Computed values

We ran MACE-MPA-0 (machine-learned potential) on BrIOSr2 [Ima2] ((100) plane strained biaxially by -1.5%) and found that its ΔE vs. the undeformed cell is 2.302 meV atom⁻¹ and its average in-plane stress (tensile positive) is -0.809 GPa.
When NNbO2Sr [P4mm] (+3% [100]/[001] shear strain) is calculated with optB88-vdW, the ΔE vs. the undeformed cell is 2.755 meV atom⁻¹ and the shear stress τ is 2.107 GPa.